DFT results

DFT (PBEsol) predicts that the (11-20) hexagonal VW2CN2 surface in P-6m2, #187 (7.1 Å slab) has a surface energy per unit area of 3.4 J m-2.
hybrid DFT (HSE06) gives the (010) surface of La5RuSn2 in Pbam (12.5 Å film) (remark: doubtful: it includes the strain energy of another functional's geometry) a surface energy per unit area of 0.8 J m-2.
MACE-MPA-0 (machine-learned potential) gives the (11-20) surface of Ba2CaBiO6 in R-3 (9.2 Å film) a surface energy per unit area of 0.7 J m-2.
hybrid DFT (HSE06) gives the (001) surface of Pt8PdCu2 in C2/m (11.8 Å film) (remark: doubtful: it includes the strain energy of another functional's geometry) a surface energy per unit area of 1.9 J m-2.
PET-OMAD-S (machine-learned potential) predicts that the (11-20) rhombohedral Pb4CdSTe4 surface in R-3m, #166 (8.8 Å slab) has a surface energy per unit area of 0.3 J m-2.
hybrid DFT (HSE06) gives the (101) tetragonal Sc3CuAl2 surface in P4/mmm, #123 (9.2 Å slab) (remark: doubtful: it includes the strain energy of another functional's geometry) a surface energy per unit area of 1.6 J m-2.
DFT (r2SCAN) gives the (001) orthorhombic In3Te surface in Pnma, #62 (6.5 Å slab) (remark: doubtful) a surface energy per unit area of 0.2 J m-2.
DFT (r2SCAN) gives the (110) tetragonal CoNi5 surface in P4/mmm, #123 (5.2 Å slab) (remark: doubtful: it includes the strain energy of another functional's geometry) a surface energy per unit area of 2.6 J m-2.